{"formula": "Al2NP", "sg": "P3m1", "case": "(11-20) surface, 3.5 Å film", "xc": "LAK", "remark": "doubtful: it includes the strain energy of another functional's geometry", "E_surf [J m⁻²]": 0.4}
{"formula": "rhombohedral MgHgS2", "sg": "R3m", "xc": "HSEsol", "calculated largest gap near EF [eV]": 1.647, "calculated occupied-unoccupied gap [eV]": 1.647}
{"formula": "AlAs(110)", "case": "d_slab = 12.0 Å", "xc": "HSE06@PBE", "calculated electronic band gap [eV]": 1.7, "experimental value": "bulk AlAs (zincblende, F-43m): band gap = 2.15 eV (298 K)"}
{"formula": "monoclinic HfZrSe2Te2", "sg": "P2/m", "case": "2D sheet, layer count 1", "xc": "DFT-LDA", "remark": "doubtful", "vacuum work function [eV]": 5.1}